Calculated properties

amorphous In-Ga-Zn oxide (In:Ga:Zn = 2:3:1), O atom (neighbours Ga at 1.91 Å (which has 3 O), Zn at 1.99 Å (4 O), In at 2.09 Å (5 O), Zn at 2.10 Å (5 O); 2.51 Å from the defect) at an O vacancy (charge +1; the missing O was bonded to 1 In and 2 Ga; nearest metals Ga at 1.8 Å, Ga at 2.0 Å, In at 2.3 Å, Ga at 3.4 Å and Zn at 3.6 Å) | LAK on r2SCAN geometries (remark: not checked against measurements; a learned potential made the glass; this form is never the stable one in HSE06) | contact hyperfine parameter for O-17 -88.0 MHz | principal ¹⁷O HFCC (smallest in magnitude) -75.0 MHz | ¹⁷O hyperfine principal value (intermediate in magnitude) -75.0 MHz | largest-magnitude ¹⁷O A-tensor principal component -113 MHz
hydrogen-passivated silicon (001) 2×1 surface having SB steps with rebonded edge atoms, reaction SnH4(g) + H* → SnH3* + H2(g) (exchange with a surface group; the two bonds swap partners) at a surface Si atom that is rebonded to a step, surface cell area 4.73 nm² | HSE06-D3(BJ)//r2SCAN+rVV10 with a CCSD(T) cluster correction (remark: not checked against measurements) | energy of adsorption before reaction, with negative values for bound states -0.33 eV | E$_{rxn}$ (separated products vs. separated reactants) -0.54 eV | reaction energy from separated reactants to adsorbed products, before desorption -0.57 eV | E$_{des}$ of the gaseous product 0.03 eV
aqueous cleavage of the Si-B bond of Si(OH)3-BH3⁻ (a cluster model of boron-doped silicon) by HF2⁻, 3 extra explicit H2O, [etchant] = 1 M, direct route, no adduct | LC-ωPBE-D3(BJ)/SMD//B3LYP-D4 (remark: this method missed its lab check; the change with temperature is unreliable; continuum solvation is poor at so high a charge) | base-10 logarithm of the per-bond Eyring rate in s⁻¹ at 80 °C and an etchant concentration of 1 mol L⁻¹ -4.2
gas-phase reaction Rh(iPr-amd)(chd) + NH3 → Rh(NH2)(chd) + HiPr-amd, chd: 1,3-cyclohexadiene, iPr-amd: N,N'-diisopropylacetamidinato | PBE0-D3(BJ) | absolute value of the TS imaginary frequency 1177 1/cm | length of the N-H bond being cleaved at the first-order saddle point 1.297 angstrom | length of the Rh-N bond being cleaved at the first-order saddle point 3.070 angstrom | internuclear distance of the partially formed N-H bond in the activated complex 1.276 angstrom | internuclear distance of the partially formed Rh-N bond in the activated complex 2.065 angstrom